Computed values

clean Al(111) surface after uptake of 3.6 I atoms/nm², removal of one surface atom as AlI3(g), surface area of 0.83 nm² per cell by RPBE//r2SCAN+rVV10 (remark: not checked against measurements; an upper bound) → removal energy (at the easiest site found, with any ligands taken from the surface) 0.84 eV
initially bare Cu(111), after adsorbing 9.1 O per nm², removal of one surface atom as CuO(g), 0.66 nm² cell by r2SCAN+rVV10 (remark: not checked against measurements; a rebuilt layer, which a real surface needn't reach; an upper bound) → removal energy (at the easiest site found, with any ligands taken from the surface) 5.42 eV
initially bare rutile TiO2(110) surface at HBr coverage of 2.6 nm⁻², removal of one surface atom as H2O(g), surface area of 1.15 nm² per cell by HSE06//r2SCAN+rVV10 (remark: not checked against measurements; an upper bound; sensitive to the slab's thickness) → removal energy (at the easiest site found, with any ligands taken from the surface) 1.93 eV
Si(110) with a full layer of H, one on each top Si atom, removal of one surface atom as SiH(g), surface area of 1.25 nm² per cell by RPBE//r2SCAN+rVV10 (remark: not checked against measurements; an upper bound) → removal energy (at the easiest site found, with any ligands taken from the surface) 5.36 eV
AlN(10-10), with one OH on each top Al and one H on each top N, after adsorbing 1.1 HCl per nm², removal of one surface atom as NH3(g), surface area of 0.93 nm² per cell by r2SCAN+rVV10 (remark: not checked against measurements; an upper bound; the starting surface has a lower form) → removal energy (at the easiest site found, with any ligands taken from the surface) -0.30 eV
amorphous Al2O3 with 7.2 HF nm⁻² adsorbed on the clean surface, removal of one surface atom as AlF3(g), surface area of 1.11 nm² per cell by r2SCAN+rVV10 (remark: not checked against measurements; a rebuilt layer, which a real surface needn't reach; an upper bound; one patch of a glass that a learned potential made) → removal energy (at the easiest site found, with any ligands taken from the surface) 4.51 eV
initially clean InP(110) after adsorption of 16.3 Cl atoms per nm², removal of one surface atom as PCl3(g), surface area of 1.47 nm² per cell by RPBE//r2SCAN+rVV10 (remark: not checked against measurements; a rebuilt layer, which a real surface needn't reach; an upper bound) → removal energy (at the easiest site found, with any ligands taken from the surface) -0.31 eV
initially bare Ru(0001), after adsorbing 4.0 O per nm², removal of one surface atom as RuO3(g), 0.76 nm² cell by rev-vdW-DF2//r2SCAN+rVV10 (remark: not checked against measurements; an upper bound) → removal energy (at the easiest site found, with any ligands taken from the surface) 9.75 eV